[rev-vdW-DF2] clean Si(001)-2×1, band of the rock of SiH3 bonded to Ge (2 modes per cell) at the reacting site after the step SiH4(g) → SiH3* + H* (at neighbouring atoms of two dimers in one row (bare Ge and bare Ge)), 2.4 nm² cell (remark: the product may have lower forms): harmonic band position averaged over modes with intensities as weights = 489 1/cm
[GGA-PBEsol] (2×1)-reconstructed Ge(100) surface with each dimer capped by one OH and one H and all OH on the same side of the row, band of the O-H stretch of OH bonded to Ge (3 modes per cell) at the reacting site before the step O-H* + MoO2Cl2 → O-MoO2Cl* + HCl, 1.3 nm² cell: harmonic band position averaged over modes with intensities as weights = 3655 1/cm